DFT results

crystal  symmetry  case  functional  cell volume per atom [Å3/atom]
Ba1 Mo1 S4  I4_1/a  +2.4% (001) biaxial strain  DFT (PBEsol)  27.9